DFT results

Within ωB97X-V, the product complex of the gas-phase reaction CoCp(CO)2 + SiH(NH2)3 → CoH(CO)2 + Si(NH2)3(cyclo[CHCHCHCHCH]) (singlet; second reactant: a molecular model of a hydride on nitride; surface modeled: silicon nitride) is found to have a Co–N distance for the extra bond between the two reactants of 2.05 Å, a Mayer bond order (MBO) of the additional Co–N bond linking the reactants of 0.47, a C–H distance for the extra bond between the two reactants of 1.76 Å, a Mayer bond order (MBO) of the additional C–H bond linking the reactants of 0.23 and a Hirshfeld partial charge summed over the first reactant's atoms of -0.25 e.
Within ωB97X-D3(BJ), gaseous Co(NMe2)2⁻ (triplet, anion of: bis(dimethylamido)cobalt) is found to have a central atom–ligand distance d(Co–N) of 1.874 Å and a nitrogen–cobalt–nitrogen angle of 180 degrees.
gaseous Co(guan)2 (guan: N,N'-diisopropyl-2-dimethylamidoguanidinato) was studied in PBE0-D3(BJ) (remark: a ground state's spin is unsure), where its Co-N bond length (central atom to ligand) equals 2.016 Å, its intrinsic atomic orbital charge on the central Co equals 1.19 e and its Bader charge of the central Co atom equals 1.20 e.